## elemental ruthenium in P63/mmc, #194, migration of a substitutional Ga impurity atom into a neighboring V_Ru, d = 2.7 Å, Δ(x, y, z) = (1, 1, 0) in fractional coordinates
RPBE + a wind-force scattering model results
remark: the same calculation in r2SCAN missed its lab check; its sign is often wrong in transition metals
K (= Z*_w·ρ, j ∥ jump direction, negative along the electron flow): 64 μΩ-cm